Calculated properties

Formula	Symmetry	Case	Theory	Remark	Q_eff (E_f + Em) for diffusion via Co vacancies at 300 °C [eV]	Q_eff (E_f + Em) for diffusion via Si vacancies at 300 °C [eV]	Q_eff (300 °C, Co antisite-vacancy pair, formation + migration) [eV]	Q_eff (300 °C, Si antisite-vacancy pair, formation + migration) [eV]	Total effective activation energy Q for diffusion by Co_i at 300 °C, sum of interstitial formation and migration terms [eV]	Total effective activation energy Q for diffusion by Si_i at 300 °C, sum of interstitial formation and migration terms [eV]
cubic CoSi	No. 198	off-stoichiometric, +0.2 at.% Co	r2SCAN + dilute-defect thermodynamics	this method missed its lab check on diffusion in compounds	4.97	1.91	1.73	9.94	5.31	7.78